{"formula": "MgO", "case": "B-F pair (B_Mg–F_O), Cs geometry, charge q = +2", "xc": "RPBE at r2SCAN's lattice", "interatomic distance d_B–O from the defect B, averaged over 3 adjacent O atoms [angstrom]": 1.415, "interatomic distance d_F–Mg from the defect F, averaged over 3 adjacent Mg atoms [angstrom]": 2.121}